## BaPt3Cu2 in No. 191
HSE06 results
lowest zone-center optical phonon frequency (negative if imaginary): 65.04 cm^-1

## Sc3CoGa3Ge2 in No. 189, +1.5% uniaxial strain along [1-100], other dimensions held
HSE06 results
theoretical band gap: 0.00 eV

## ε-tungsten hemicarbide, +1.6% uniaxial strain along [0001]
PBEsol results
DOS within ~0.2 eV of EF: 0.590 states/eV per atom
strain energy: 3.403 meV atom⁻¹
uniaxial normal stress (compression negative): 5.437 GPa

## InBr3 (indium tribromide), 2D sheet
GLLB-SC results
remark: doubtful
hole effective mass (harmonic mean over directions): 1.056 mₑ

## Li2WF6 in No. 149
MS-B86bl results
remark: doubtful: it relaxed to a cell whose proportions differ from the given one's by over 8%
DOS within ~0.2 eV of EF: 1.765 states/eV per atom

## K3Na2AuO2Te in P-4m2, +1% biaxial strain in the (001) plane
r2SCAN results
theoretical band gap: 1.76 eV

## In2Si2O7 (indium pyrosilicate) in No. 11, +1.5% uniaxial strain along [100], other dimensions held
r2SCAN results
strain energy: 1.518 meV atom⁻¹
uniaxial normal stress (compression negative): 3.257 GPa

## 6R-TaSe2 in R3m, +1% uniaxial strain along [11-20], other dimensions held
r²SCAN+D3(BJ) results
theoretical band gap: 0.00 eV
experimental value: unstrained TaSe2 (2H, P63/mmc): band gap 0 eV (a metal, no gap)